Calculated properties

Formula  System  Functional  Remark  Result
rock salt Zn0.67Mg0.33O with Sn on 2.08% of the cation sites and compensating vacancies on 2.08% of the cation sites  stress-free, one quasi-random Zn30Mg16SnO48 cell  HSE06 on r2SCAN+rVV10 geometries  this method missed its lab check  calculated Eg (counting any defect levels) 3.43 eV
antiparallel bilayer of HfS2 on H-MoTe2 in AbA CbA stacking  stacking written from the bottom layer up, anion sites capitalized, lattice mismatch fully accommodated by strain  rev-vdW-DF2 with spin-orbit coupling  not checked against measurements; rough, as the gap is nearly or fully closed; a negative gap means that bands overlap  calculated Eg -0.01 eV